{"formula": "Re₂C (rhenium carbide)", "sg": "No. 194", "xc": "DFT-PBEsol", "near-Fermi-level density of states (DOS, window half-width ≈ 0.4 eV) [states/eV per atom]": 0.262}
{"formula": "K2Au3", "case": "(100) film, about 7 Å thick, with Ni for the outermost Au", "xc": "DFT-PBEsol", "spin polarization near the Fermi level [%]": -80.49, "largest single-site spin moment (m_max) [μ_B]": 0.758}
{"formula": "Li9Al4", "sg": "P-1", "case": "(100) surface, 4.3 Å film", "xc": "DFT-PBE", "computed band gap [eV]": 0.00}
{"formula": "Sn₂GeSiO₈", "sg": "No. 6", "xc": "GW (G₀W₀@PBEsol)", "computed band gap [eV]": 3.35}